Calculated properties

| crystal | case | method | remark | work function φ [eV] |
|---|---|---|---|---|
| ZrMoSe2Te2 | sheet | LDA | doubtful | 4.81 |
| SeTeZr | atomically thin sheet, on the lattice of MoSeTe | PBEsol | doubtful | 5.08 |